reaction Mo((CH3)3CN)(N(CH3)2)* → Mo((CH3)3CN)* + N(CH3)2* on Si-terminated Mo3Si(110)
functional: harmonic transition-state theory on r²SCAN+rVV10//rev-vdW-DF2
remark: the same calculation in rev-vdW-DF2 missed its lab check on barriers
log10 of the forward rate coefficient in s⁻¹ at 200 °C: 2.6
log10 of the forward rate coefficient in s⁻¹ at 300 °C: 4.4
log10 of the forward rate coefficient in s⁻¹ at 400 °C: 5.6
common logarithm of the rate constant of the back reaction in s⁻¹ per site, at 300 °C and unit coverages: 6.9

Si₃₀C₁₀O₅₅H₃₀ model of organosilicate glass (SiCOH) with a methyl-to-silicon ratio of 1:3, one Ne atom, at one cell's bottleneck, in a ring of 9 Si and 9 O atoms, centred 2.15 Å from the nearest atom of the undisturbed glass, closest contact Ne to H 2.27 Å
functional: r²SCAN+rVV10
remark: not checked against measurements; the glass is a bond-switching model
energy barrier for permeation from the gas phase to the highest saddle point on the most favourable path through the glass: 0.03 eV
percolation barrier for diffusion through the glass, measured from the deepest site: 0.16 eV
ZPVE contribution to the permeation energy barrier: 0.02 eV